Relaxed structures from a DFT study of Fe on Si's site at the 90° Shockley partial in Si (Fd-3m)

They can include metastable forms and reference structures, such as a clean host or a free molecule. Learned potentials proposed many of the starting structures, and made any amorphous part.

The defect in the dipole's cell (FeSi575, net moment 4 μB), relaxed in r2SCAN:
576
Lattice="18.8433 -18.9121 -0.0004 21.0148 18.9121 -0.0003 0 0 15.3992" pbc="T T T"
Si 23.081 -12.993 0.044
Si 18.67 -12.201 0.041
Si 25.254 -12.16 0.034
Si 11.931 -9.843 0.035
Si 14.171 -9.044 0.001
Si 9.705 -5.785 0.049
Si 30.718 5.806 0.047
Si 26.254 9.06 0.002
Si 21.782 9.852 0.001
Si 28.493 9.861 0.036
Si 21.747 12.212 0.049
Si 21.005 -16.152 0.108
Si 16.552 -15.347 0.1
Si 16.455 -12.987 0.052
Si 7.473 -6.652 0.056
Si 9.696 -3.37 0.069
Si 31.745 -2.887 0.147
Si 5.061 -2.748 0.115
Si 35.356 2.759 0.117
Si 8.646 2.894 0.128
Si 30.727 3.393 0.065
Si 4.338 3.567 0.104
Si 32.95 6.671 0.054
Si 15.148 12.173 0.059
Si 17.322 13.003 0.062
Si 23.963 12.999 0.055
Si 17.186 15.353 0.147
Si 23.864 15.359 0.103
Si 19.376 16.159 0.133
Si 37.937 -0.391 0.206
Si 2.477 0.403 0.203
Si 4.735 -0.392 0.266
Si 35.682 0.402 0.273
Si 31.328 -0.602 0.533
Si 9.09 0.616 0.534
Si 29.05 -0.589 1.37
Si 11.361 0.626 1.421
Si 28.634 -2.854 1.695
Si 15.748 -0.396 1.685
Si 22.426 -0.386 1.743
Si 18.011 0.395 1.745
Si 24.69 0.403 1.68
Si 26.374 -5.923 1.831
Si 26.438 -3.585 1.765
Si 13.152 -3.472 1.821
Si 19.916 -3.539 1.82
Si 15.455 -2.741 1.813
Si 22.157 -2.736 1.807
Si 18.288 2.744 1.81
Si 24.978 2.749 1.811
Si 11.776 2.908 1.782
Si 27.278 3.484 1.817
Si 13.991 3.594 1.798
Si 20.524 3.55 1.82
Si 14.051 5.933 1.841
Si 15.296 -9.834 1.93
Si 21.947 -9.844 1.913
Si 28.513 -9.808 1.858
Si 17.529 -9.052 1.916
Si 24.143 -9.039 1.901
Si 30.699 -6.773 1.885
Si 17.565 -6.689 1.872
Si 24.169 -6.694 1.855
Si 13.087 -5.852 1.878
Si 19.799 -5.898 1.86
Si 20.63 5.91 1.864
Si 27.339 5.865 1.877
Si 16.256 6.704 1.864
Si 22.863 6.701 1.873
Si 9.683 6.79 1.855
Si 16.276 9.048 1.912
Si 22.896 9.065 1.92
Si 11.888 9.816 1.868
Si 25.127 9.85 1.931
Si 18.472 9.855 1.922
Si 17.692 -16.14 2.032
Si 19.89 -15.349 2.024
Si 13.092 -13.01 1.985
Si 19.785 -12.993 1.972
Si 15.319 -12.205 1.971
Si 21.983 -12.199 1.962
Si 10.814 -9.021 1.961
Si 10.828 -6.617 1.962
Si 32.881 -5.987 1.993
Si 6.315 -5.884 1.986
Si 6.241 -3.513 2.026
Si 8.464 -2.649 2.031
Si 31.955 2.673 2.029
Si 5.435 2.766 2.04
Si 34.178 3.531 2.025
Si 7.565 3.656 2.04
Si 7.504 5.987 1.965
Si 29.596 6.634 1.962
Si 29.609 9.038 1.961
Si 18.431 12.21 1.974
Si 25.102 12.22 1.973
Si 20.63 13.004 1.98
Si 20.521 15.36 2.032
Si 22.72 16.153 2.034
Si 32.713 -3.664 2.118
Si 34.883 -2.768 2.086
Si 1.404 -0.399 2.121
Si 39.011 0.411 2.122
Si 34.606 -0.408 2.22
Si 5.803 0.42 2.215
Si 8.084 -0.312 2.394
Si 32.339 0.338 2.385
Si 12.376 -0.305 3.416
Si 28.063 0.305 3.393
Fe 29.697 -3.776 3.549
Si 25.771 -0.402 3.579
Si 14.671 0.405 3.585
Si 16.559 -3.537 3.744
Si 23.235 -3.53 3.735
Si 18.824 -2.75 3.738
Si 25.469 -2.749 3.701
Si 12.026 -2.646 3.738
Si 19.089 -0.399 3.675
Si 21.345 0.409 3.672
Si 14.998 2.748 3.715
Si 28.404 2.65 3.734
Si 21.612 2.76 3.74
Si 17.221 3.539 3.738
Si 23.874 3.548 3.741
Si 10.773 3.755 3.732
Si 18.641 -9.839 3.846
Si 25.215 -9.839 3.831
Si 27.411 -9.075 3.785
Si 20.857 -9.047 3.834
Si 27.408 -6.76 3.759
Si 14.201 -6.664 3.808
Si 20.893 -6.688 3.789
Si 29.606 -6.071 3.825
Si 16.456 -5.9 3.791
Si 23.109 -5.886 3.777
Si 17.323 5.896 3.783
Si 23.971 5.912 3.792
Si 10.778 6.06 3.77
Si 12.995 6.74 3.768
Si 19.537 6.7 3.794
Si 26.225 6.679 3.806
Si 12.995 9.061 3.79
Si 19.567 9.059 3.84
Si 15.192 9.835 3.842
Si 21.782 9.852 3.85
Si 16.554 -15.346 3.949
Si 16.456 -12.985 3.902
Si 23.077 -12.998 3.894
Si 18.672 -12.2 3.891
Si 25.249 -12.17 3.884
Si 11.93 -9.844 3.885
Si 14.17 -9.044 3.851
Si 7.473 -6.652 3.905
Si 9.705 -5.785 3.899
Si 9.695 -3.37 3.919
Si 30.729 3.387 3.921
Si 30.719 5.802 3.899
Si 32.95 6.67 3.905
Si 26.254 9.06 3.851
Si 28.493 9.861 3.885
Si 15.158 12.169 3.9
Si 21.748 12.213 3.896
Si 17.33 13.003 3.905
Si 23.963 13 3.904
Si 23.863 15.36 3.95
Si 21.003 -16.154 3.957
Si 5.061 -2.748 3.964
Si 35.356 2.763 3.963
Si 8.646 2.895 3.977
Si 4.336 3.563 3.954
Si 17.215 15.356 3.964
Si 19.397 16.164 3.959
Si 31.712 -2.824 4.134
Si 4.735 -0.392 4.116
Si 37.937 -0.39 4.053
Si 2.476 0.402 4.051
Si 35.68 0.406 4.119
Si 31.356 -0.535 4.397
Si 9.089 0.617 4.384
Si 29.094 -0.632 5.238
Si 11.361 0.626 5.271
Si 15.747 -0.395 5.534
Si 24.686 0.403 5.523
Si 26.571 -3.609 5.582
Si 28.851 -2.961 5.571
Si 22.155 -2.736 5.648
Si 22.424 -0.385 5.59
Si 18.011 0.396 5.594
Si 11.776 2.908 5.631
Si 13.99 3.595 5.647
Si 28.519 -9.803 5.711
Si 30.737 -6.806 5.725
Si 17.565 -6.688 5.721
Si 24.172 -6.694 5.708
Si 13.086 -5.852 5.728
Si 19.799 -5.898 5.709
Si 26.382 -5.938 5.68
Si 13.151 -3.472 5.671
Si 19.915 -3.539 5.666
Si 15.454 -2.74 5.662
Si 18.287 2.745 5.659
Si 24.977 2.75 5.659
Si 27.276 3.485 5.662
Si 20.523 3.551 5.669
Si 14.052 5.934 5.689
Si 20.63 5.91 5.713
Si 27.339 5.866 5.725
Si 16.257 6.703 5.714
Si 22.863 6.702 5.722
Si 9.685 6.793 5.708
Si 11.906 9.793 5.723
Si 13.095 -13.007 5.836
Si 19.786 -12.992 5.823
Si 15.321 -12.203 5.821
Si 21.984 -12.199 5.812
Si 15.297 -9.833 5.78
Si 21.949 -9.844 5.764
Si 17.529 -9.051 5.766
Si 10.814 -9.021 5.811
Si 24.146 -9.039 5.752
Si 10.827 -6.617 5.812
Si 32.909 -5.982 5.831
Si 6.315 -5.884 5.836
Si 7.506 5.988 5.816
Si 29.596 6.634 5.811
Si 16.277 9.047 5.76
Si 29.609 9.039 5.811
Si 22.895 9.065 5.769
Si 18.473 9.855 5.77
Si 25.127 9.85 5.78
Si 18.434 12.21 5.821
Si 25.102 12.221 5.822
Si 20.632 13.005 5.828
Si 17.692 -16.14 5.882
Si 19.89 -15.348 5.874
Si 32.879 -3.649 5.948
Si 6.24 -3.513 5.875
Si 35.001 -2.748 5.915
Si 8.463 -2.649 5.881
Si 31.965 2.681 5.889
Si 5.436 2.767 5.89
Si 34.187 3.534 5.877
Si 7.566 3.657 5.89
Si 20.52 15.361 5.876
Si 22.72 16.153 5.881
Si 1.405 -0.399 5.97
Si 39.012 0.411 5.971
Si 34.624 -0.402 6.075
Si 5.803 0.42 6.064
Si 8.084 -0.312 6.244
Si 32.355 0.354 6.27
Si 28.049 0.304 7.236
Si 12.375 -0.305 7.265
Si 25.764 -0.404 7.419
Si 14.67 0.406 7.434
Si 25.503 -2.756 7.504
Si 19.088 -0.398 7.524
Si 21.344 0.409 7.521
Si 27.425 -9.055 7.639
Si 20.891 -6.687 7.638
Si 27.432 -6.735 7.616
Si 29.654 -6.069 7.637
Si 16.456 -5.9 7.64
Si 23.108 -5.886 7.624
Si 29.699 -3.765 7.593
Si 16.559 -3.537 7.592
Si 23.255 -3.533 7.555
Si 18.823 -2.75 7.585
Si 12.025 -2.646 7.588
Si 14.998 2.749 7.564
Si 28.401 2.651 7.574
Si 21.611 2.761 7.589
Si 17.22 3.54 7.588
Si 23.873 3.549 7.589
Si 10.773 3.754 7.583
Si 17.323 5.896 7.633
Si 23.97 5.913 7.641
Si 10.779 6.059 7.621
Si 13 6.731 7.624
Si 19.537 6.701 7.643
Si 13.004 9.048 7.649
Si 23.082 -12.993 7.744
Si 18.673 -12.199 7.742
Si 25.255 -12.161 7.734
Si 11.93 -9.844 7.735
Si 18.641 -9.838 7.696
Si 25.227 -9.827 7.682
Si 14.17 -9.045 7.7
Si 20.857 -9.046 7.683
Si 14.2 -6.664 7.657
Si 9.704 -5.785 7.749
Si 30.717 5.804 7.75
Si 26.224 6.68 7.654
Si 19.567 9.06 7.689
Si 26.252 9.061 7.701
Si 15.197 9.833 7.692
Si 21.782 9.853 7.699
Si 28.492 9.862 7.735
Si 15.167 12.168 7.747
Si 21.748 12.214 7.746
Si 21.005 -16.152 7.807
Si 16.557 -15.344 7.8
Si 16.457 -12.985 7.752
Si 7.472 -6.652 7.756
Si 9.693 -3.37 7.769
Si 5.06 -2.748 7.813
Si 35.361 2.764 7.817
Si 8.646 2.894 7.828
Si 30.727 3.389 7.773
Si 4.338 3.567 7.804
Si 32.949 6.669 7.755
Si 17.34 13.003 7.756
Si 23.963 13.001 7.753
Si 17.249 15.355 7.826
Si 23.862 15.36 7.799
Si 19.422 16.164 7.819
Si 31.805 -2.879 7.879
Si 37.946 -0.391 7.906
Si 2.477 0.403 7.901
Si 4.735 -0.392 7.965
Si 35.692 0.408 7.975
Si 31.339 -0.599 8.242
Si 9.089 0.616 8.235
Si 29.063 -0.61 9.101
Si 11.361 0.626 9.121
Si 15.747 -0.395 9.384
Si 22.423 -0.386 9.437
Si 18.01 0.396 9.443
Si 24.685 0.4 9.37
Si 26.375 -5.927 9.533
Si 26.448 -3.589 9.474
Si 13.151 -3.472 9.52
Si 19.923 -3.54 9.505
Si 28.658 -2.893 9.459
Si 15.453 -2.74 9.511
Si 22.169 -2.738 9.48
Si 18.286 2.745 9.509
Si 24.977 2.748 9.504
Si 11.776 2.907 9.482
Si 27.277 3.483 9.509
Si 13.992 3.591 9.5
Si 20.522 3.552 9.518
Si 14.054 5.929 9.544
Si 15.296 -9.835 9.63
Si 21.948 -9.843 9.613
Si 28.521 -9.802 9.562
Si 17.528 -9.052 9.615
Si 24.145 -9.038 9.601
Si 30.743 -6.798 9.575
Si 17.564 -6.688 9.57
Si 24.169 -6.694 9.556
Si 13.086 -5.852 9.577
Si 19.798 -5.898 9.557
Si 20.629 5.912 9.563
Si 27.338 5.866 9.572
Si 16.258 6.702 9.565
Si 22.862 6.703 9.571
Si 9.686 6.794 9.557
Si 16.28 9.047 9.612
Si 22.894 9.067 9.619
Si 11.906 9.799 9.569
Si 18.475 9.854 9.622
Si 25.125 9.853 9.629
Si 17.694 -16.14 9.733
Si 19.892 -15.348 9.725
Si 13.092 -13.011 9.686
Si 19.786 -12.992 9.673
Si 15.319 -12.205 9.671
Si 21.984 -12.198 9.662
Si 10.814 -9.021 9.661
Si 10.827 -6.617 9.662
Si 32.918 -5.984 9.681
Si 6.313 -5.884 9.686
Si 6.237 -3.512 9.727
Si 8.461 -2.649 9.732
Si 31.96 2.665 9.733
Si 5.436 2.767 9.74
Si 34.181 3.529 9.727
Si 7.566 3.658 9.74
Si 7.507 5.989 9.666
Si 29.595 6.635 9.662
Si 29.608 9.04 9.661
Si 18.437 12.208 9.674
Si 25.1 12.223 9.673
Si 20.635 13.004 9.68
Si 20.533 15.359 9.736
Si 22.729 16.153 9.737
Si 32.876 -3.652 9.783
Si 34.998 -2.754 9.761
Si 1.409 -0.399 9.822
Si 39.016 0.412 9.824
Si 34.62 -0.407 9.921
Si 5.802 0.421 9.915
Si 8.083 -0.312 10.094
Si 32.34 0.329 10.102
Si 12.376 -0.306 11.116
Si 28.049 0.323 11.096
Si 25.758 -0.394 11.274
Si 14.672 0.404 11.286
Si 29.659 -3.746 11.4
Si 16.562 -3.537 11.438
Si 23.209 -3.529 11.422
Si 18.827 -2.75 11.428
Si 25.429 -2.738 11.389
Si 12.027 -2.646 11.438
Si 19.088 -0.399 11.373
Si 21.344 0.408 11.369
Si 14.999 2.747 11.417
Si 28.399 2.664 11.428
Si 21.611 2.76 11.437
Si 17.221 3.539 11.439
Si 23.873 3.548 11.437
Si 10.773 3.755 11.433
Si 18.639 -9.84 11.545
Si 25.226 -9.826 11.531
Si 27.423 -9.051 11.487
Si 20.854 -9.047 11.532
Si 14.2 -6.664 11.506
Si 20.888 -6.689 11.487
Si 27.427 -6.731 11.465
Si 29.644 -6.051 11.478
Si 16.456 -5.9 11.489
Si 23.102 -5.886 11.474
Si 17.323 5.897 11.486
Si 23.97 5.912 11.489
Si 10.779 6.059 11.471
Si 12.998 6.736 11.473
Si 19.537 6.7 11.495
Si 26.222 6.684 11.5
Si 13.002 9.055 11.497
Si 19.567 9.06 11.543
Si 26.252 9.063 11.548
Si 15.197 9.834 11.543
Si 16.555 -15.346 11.65
Si 16.456 -12.986 11.602
Si 23.082 -12.992 11.594
Si 18.671 -12.2 11.591
Si 25.255 -12.16 11.584
Si 11.93 -9.844 11.585
Si 14.17 -9.045 11.55
Si 7.472 -6.651 11.605
Si 9.704 -5.785 11.599
Si 9.695 -3.37 11.619
Si 30.728 3.386 11.619
Si 30.718 5.802 11.598
Si 32.949 6.669 11.604
Si 21.781 9.853 11.552
Si 28.492 9.863 11.585
Si 15.166 12.167 11.602
Si 21.746 12.213 11.601
Si 17.338 13.002 11.607
Si 23.962 13 11.606
Si 21.005 -16.152 11.658
Si 31.777 -2.885 11.703
Si 5.058 -2.748 11.668
Si 35.358 2.761 11.665
Si 8.647 2.895 11.677
Si 4.338 3.567 11.654
Si 17.243 15.355 11.677
Si 23.859 15.359 11.658
Si 19.417 16.163 11.67
Si 4.735 -0.392 11.817
Si 37.943 -0.391 11.754
Si 2.478 0.403 11.753
Si 35.687 0.405 11.822
Si 31.335 -0.603 12.088
Si 9.089 0.617 12.084
Si 29.06 -0.607 12.95
Si 11.361 0.625 12.97
Si 15.75 -0.396 13.235
Si 24.68 0.408 13.224
Si 26.43 -3.585 13.324
Si 28.639 -2.892 13.276
Si 22.139 -2.733 13.343
Si 22.419 -0.384 13.288
Si 18.013 0.394 13.294
Si 11.777 2.906 13.331
Si 13.991 3.594 13.35
Si 28.519 -9.801 13.41
Si 30.731 -6.786 13.42
Si 17.563 -6.689 13.42
Si 24.165 -6.694 13.405
Si 13.087 -5.852 13.427
Si 19.796 -5.899 13.408
Si 26.369 -5.924 13.381
Si 13.155 -3.472 13.37
Si 19.905 -3.539 13.362
Si 15.459 -2.742 13.361
Si 18.289 2.744 13.359
Si 24.975 2.755 13.356
Si 20.525 3.549 13.369
Si 27.271 3.501 13.356
Si 14.052 5.933 13.394
Si 20.631 5.909 13.414
Si 27.335 5.877 13.42
Si 16.257 6.704 13.416
Si 22.864 6.7 13.422
Si 9.685 6.795 13.406
Si 11.901 9.809 13.416
Si 13.091 -13.013 13.535
Si 19.785 -12.993 13.522
Si 15.318 -12.206 13.52
Si 21.983 -12.198 13.512
Si 15.295 -9.835 13.479
Si 21.946 -9.844 13.463
Si 17.527 -9.052 13.465
Si 10.814 -9.02 13.51
Si 24.142 -9.038 13.45
Si 10.828 -6.616 13.511
Si 32.909 -5.981 13.53
Si 6.315 -5.885 13.537
Si 7.506 5.99 13.515
Si 29.595 6.637 13.509
Si 16.275 9.049 13.466
Si 29.609 9.041 13.51
Si 22.896 9.064 13.469
Si 25.127 9.849 13.481
Si 18.471 9.856 13.475
Si 18.429 12.211 13.529
Si 25.102 12.22 13.523
Si 20.628 13.004 13.533
Si 17.692 -16.141 13.583
Si 19.889 -15.349 13.574
Si 32.849 -3.65 13.62
Si 6.241 -3.513 13.577
Si 34.977 -2.758 13.607
Si 8.464 -2.649 13.581
Si 31.959 2.663 13.581
Si 5.437 2.768 13.589
Si 34.18 3.527 13.576
Si 7.566 3.658 13.59
Si 20.51 15.359 13.597
Si 22.713 16.151 13.593
Si 1.405 -0.399 13.672
Si 39.012 0.41 13.674
Si 34.617 -0.409 13.769
Si 5.803 0.421 13.765
Si 8.084 -0.312 13.944
Si 32.339 0.325 13.948
Si 28.045 0.352 14.928
Si 12.377 -0.305 14.965
Si 25.761 -0.391 15.122
Si 14.672 0.404 15.135
Si 29.624 -3.732 15.22
Si 25.422 -2.736 15.239
Si 19.09 -0.399 15.226
Si 21.346 0.408 15.224
Si 27.42 -9.051 15.335
Si 20.887 -6.689 15.338
Si 27.423 -6.731 15.311
Si 29.635 -6.037 15.328
Si 16.457 -5.9 15.341
Si 23.102 -5.885 15.325
Si 16.561 -3.537 15.294
Si 23.202 -3.528 15.271
Si 18.825 -2.75 15.289
Si 12.028 -2.646 15.287
Si 14.999 2.747 15.265
Si 28.396 2.682 15.269
Si 21.613 2.759 15.29
Si 17.222 3.538 15.288
Si 23.874 3.548 15.292
Si 10.773 3.753 15.281
Si 17.323 5.896 15.334
Si 23.971 5.911 15.342
Si 10.778 6.057 15.319
Si 12.995 6.741 15.322
Si 19.538 6.699 15.344
Si 12.992 9.063 15.347
Si 18.639 -9.84 15.395
Si 25.224 -9.826 15.38
Si 20.853 -9.048 15.382
Si 14.201 -6.664 15.357
Si 26.225 6.679 15.356
Si 19.567 9.059 15.391
Si 15.188 9.838 15.396
